When the reaction Ta(N(CH3)2)3(NH)* + H* → Ta(N(CH3)2)2(NH)* + HN(CH3)2* on N-terminated ε-TaN(10-11) is calculated with r²SCAN+rVV10//rev-vdW-DF2 (remark: this method puts whole depositions too far uphill), the surface reaction energy ΔE, each adsorbate in its own cell is -0.01 eV.